When tetragonal La2CoO4 (I4/mmm) is calculated with r²SCAN, the elongation of the Wulff shape is 1.33, the flatness of the Wulff construction is 1, the Wulff-shape surface energy Σγ_hkl A_hkl/ΣA_hkl is 0.95 J/m2 and the nanoparticle formation energy (size 5 nm) is -2.831 eV/atom.
We ran r²SCAN on Au2CdBi (P-6m2) and found that its cell volume per atom is 23.6 Å3/atom.
When GdAuZn2 (Fm-3m) is calculated with r²SCAN, the magnetic moment is 0.00 μB/atom.
We ran HSE06 on TiSnO4 (Cmmm) and found that its magnetic moment is 0.00 μB/atom.